Calculated properties

Mg2Rh (space group C2/m) by PBEsol+DMFT => maximum PM-phase persistent d-shell moment 0.008 Bohr magnetons, maximum equal-time d-shell moment 0.928 Bohr magnetons, m*/m_band 1.040
ScMnSi (space group P4/nmm), (100) slab, film 5.6 angstroms in thickness by PBEsol+DMFT => maximum PM-phase persistent d-shell moment 2.677 Bohr magnetons, maximum equal-time d-shell moment 3.035 Bohr magnetons
BaMnGa2Ge (space group P2/m), As-on-Ge substitution (As_{Ge}), 1 in every 6 substituted by PBEsol+DMFT => maximum PM-phase persistent d-shell moment 0.625 Bohr magnetons, maximum equal-time d-shell moment 2.067 Bohr magnetons
InP, Ru-on-In substitution (Ru_{In}), 1 in every 16 substituted by PBEsol+DMFT => maximum PM-phase persistent d-shell moment 0.327 Bohr magnetons, maximum equal-time d-shell moment 1.428 Bohr magnetons
La2Ni3AgSi4 (space group P-4m2) by PBEsol+DMFT => maximum PM-phase persistent d-shell moment 0.120 Bohr magnetons, maximum equal-time d-shell moment 1.014 Bohr magnetons
L12 FePt3 (space group Pm-3m), Sc-on-Pt substitution (Sc_{Pt}), 4.17% Sc-doped by PBEsol+DMFT (remark: not the ground state) => maximum PM-phase persistent d-shell moment 2.887 Bohr magnetons, maximum equal-time d-shell moment 3.029 Bohr magnetons
V3Al (space group Pm-3n) by PBEsol+DMFT => maximum PM-phase persistent d-shell moment 0.453 Bohr magnetons, maximum equal-time d-shell moment 1.934 Bohr magnetons
NbW4CN4 (space group P3m1) by PBEsol+DMFT => maximum PM-phase persistent d-shell moment 0.000 Bohr magnetons, maximum equal-time d-shell moment 1.619 Bohr magnetons
Rb2MgMnF6 (space group Fm-3m), Ca substituting for Mg, 1 in 4 by PBEsol+DMFT => maximum PM-phase persistent d-shell moment 4.922 Bohr magnetons, maximum equal-time d-shell moment 4.930 Bohr magnetons
HfZr2Ti5N4 (space group Pmm2), O-on-N substitution (O_{N}) (next to 1 Hf and 5 Ti), 1 in every 12 substituted by PBEsol+DMFT => maximum PM-phase persistent d-shell moment 0.131 Bohr magnetons, maximum equal-time d-shell moment 1.569 Bohr magnetons
MnCoGe (space group P63/mmc), (10-10) slab, film 7.0 angstroms in thickness by PBEsol+DMFT => maximum PM-phase persistent d-shell moment 2.977 Bohr magnetons, maximum equal-time d-shell moment 3.273 Bohr magnetons
MoCrPt14 (space group P4/mmm), neutral B in an interstitial position (B_{i}), 32-atom host supercell by PBEsol+DMFT => maximum PM-phase persistent d-shell moment 3.416 Bohr magnetons, maximum equal-time d-shell moment 3.672 Bohr magnetons
VP4 (space group C2/c), (001) slab, film 5.4 angstroms in thickness by PBEsol+DMFT => maximum PM-phase persistent d-shell moment 0.850 Bohr magnetons, maximum equal-time d-shell moment 2.035 Bohr magnetons, m*/m_band 1.823
Sc2FePt (space group P4/mmm) by PBEsol+DMFT => maximum PM-phase persistent d-shell moment 0.196 Bohr magnetons, maximum equal-time d-shell moment 1.651 Bohr magnetons, m*/m_band 1.157
MnSbTe (space group P21/c), (001) slab, film 11.8 angstroms in thickness by PBEsol+DMFT => maximum PM-phase persistent d-shell moment 3.043 Bohr magnetons, maximum equal-time d-shell moment 3.283 Bohr magnetons
NaSrRu2O6 (space group Pmc21), neutral Na vacancy (V_{Na}), 40-atom host supercell by PBEsol+DMFT => maximum PM-phase persistent d-shell moment 1.592 Bohr magnetons, maximum equal-time d-shell moment 2.169 Bohr magnetons